Calculated properties

t-HfO₂ (110) slab in vacuum (P42/nmc, 2 cation layers), Miller indices based on a 3.6 × 3.6 × 5.2 Å unit cell, in-plane lattice constants relaxed with symmetry imposed, areas taken before relaxation, unpassivated | r²SCAN+rVV10 (remark: not checked against measurements; the film left that phase as it relaxed, and what it became depends on the search) | lower principal in-plane strain from the bulk's lattice (positive if tensile): -13.15 % | higher principal in-plane strain from the bulk's lattice (positive if tensile): -11.12 % | energy gained by relaxing the in-plane lattice: 512.1 meV per cation
a free-standing (111) film of 5 cation layers cut from cubic P-43m ZrO2, in-plane lattice relaxed, with areas as cut, bare, held to its symmetry | r²SCAN+rVV10 (remark: not checked against measurements; keeps its phase only while its symmetry is held) | lower principal in-plane strain from the bulk's lattice (positive if tensile): -2.59 % | higher principal in-plane strain from the bulk's lattice (positive if tensile): -2.59 % | energy gained by relaxing the in-plane lattice: 38.7 meV per cation
unsupported 8-cation-layer slab model of the (0001) surface of α-Al₂O₃ (corundum, R3̄c), bare slab, lateral cell dimensions optimized, areas based on the original cut, indices in the 4.8 × 4.8 × 13.0 Å basis | r²SCAN+rVV10 (remark: not checked against measurements) | lower principal in-plane strain from the bulk's lattice (positive if tensile): 0.86 % | higher principal in-plane strain from the bulk's lattice (positive if tensile): 0.87 % | energy gained by relaxing the in-plane lattice: 5.7 meV per cation
a free-standing (111) film of 5 cation layers cut from monoclinic (P21/c) Hf0.5Zr0.5O2, Hf and Zr in alternate planes, in-plane lattice relaxed, with areas as cut, bare | r²SCAN+rVV10 (remark: not checked against measurements) | lower principal in-plane strain from the bulk's lattice (positive if tensile): -2.43 % | higher principal in-plane strain from the bulk's lattice (positive if tensile): 0.27 % | energy gained by relaxing the in-plane lattice: 18.8 meV per cation
a free-standing (110) film of 4 cation layers cut from rutile (P42/mnm) SnO2, in-plane lattice relaxed, with areas as cut, bare | r²SCAN+rVV10 (remark: not checked against measurements) | lower principal in-plane strain from the bulk's lattice (positive if tensile): -1.39 % | higher principal in-plane strain from the bulk's lattice (positive if tensile): 0.79 % | energy gained by relaxing the in-plane lattice: 8.4 meV per cation